First-principles data

TiRe2S4Se2 [P3m1]
functional: vdW-DF3-opt2
remark: doubtful: it includes the strain energy of another functional's geometry
formation energy per atom: -0.60 eV per atom

Sc2O [P63mc]
functional: GGA-PBEsol
formation energy per atom: -2.05 eV per atom

LuZrN2 [P4/mmm]
functional: LDA
formation energy per atom: -2.20 eV per atom

Au3VTe4 [P-42m]
functional: r²SCAN
formation energy per atom: -0.10 eV per atom

CdScBi [P4/nmm]
functional: SCAN
remark: doubtful: it includes the strain energy of another functional's geometry
formation energy per atom: -0.45 eV per atom

Fe2Se3O12 [P2_1/c]
functional: HSE06
remark: not the ground state
formation energy per atom: -0.92 eV per atom

Ru3Ag2NiAl2 [P4/mmm]
functional: GGA-PBEsol
formation energy per atom: 0.07 eV per atom

MgSn2Se3 [C2/m], ordered C2/m structure
functional: vdW-DF-cx
remark: doubtful: it includes the strain energy of another functional's geometry
formation energy per atom: -0.78 eV per atom

InGaAl5Sb7 [R3m]
functional: PBEsol+D3(BJ)
formation energy per atom: -0.01 eV per atom

Y3Ru4Sb [R-3m]
functional: SevenNet-0 (machine-learned potential)
formation energy per atom: -0.30 eV per atom

CrIn2Se2S2 [Imma], FM
functional: HSE06
remark: doubtful: it includes the strain energy of another functional's geometry
formation energy per atom: -0.72 eV per atom

Pb4SnSe5 [R-3m]
functional: SG4
formation energy per atom: -0.51 eV per atom

EuCuSH [P4/nmm]
functional: r²SCAN
remark: doubtful: it includes the strain energy of another functional's geometry
formation energy per atom: -0.99 eV per atom

Y6ScGaN8 [P2/m]
functional: optB88-vdW
remark: doubtful: it includes the strain energy of another functional's geometry
formation energy per atom: -1.94 eV per atom

BiAsS4 [I-4]
functional: RPA@r2SCAN
remark: doubtful: it includes the strain energy of another functional's geometry
formation energy per atom: -0.16 eV per atom

Ga2AlP3 [Cm], Cm ordered phase, 39% dissimilar pairs
functional: GGA-PBEsol
formation energy per atom: -0.45 eV per atom

MnFe5PtPd [Amm2]
functional: WC
remark: doubtful: it includes the strain energy of another functional's geometry
formation energy per atom: 0.07 eV per atom

BaSr2Hg4 [Immm]
functional: LDA
remark: doubtful: it includes the strain energy of another functional's geometry
formation energy per atom: -0.47 eV per atom

Zr4FeCu3 [Pmmm]
functional: GGA-PBEsol
formation energy per atom: -0.15 eV per atom

C12H32N2Se9 [C2]
functional: HSE06+D3(BJ)
formation energy per atom: -0.08 eV per atom

PtTaF6 [Fm-3m]
functional: rMS-RPBEl
remark: doubtful: it includes the strain energy of another functional's geometry
formation energy per atom: -1.95 eV per atom

SnPt3Te8 [C2/m]
functional: MACE-MPA-0 (machine-learned potential)
remark: doubtful: it includes the strain energy of another functional's geometry
formation energy per atom: -0.35 eV per atom

Al4NbGa3 [I4/mmm]
functional: r²SCAN
formation energy per atom: 0.00 eV per atom

AlB4N2P3 [R3m]
functional: r2SCAN+rVV10
formation energy per atom: -0.28 eV per atom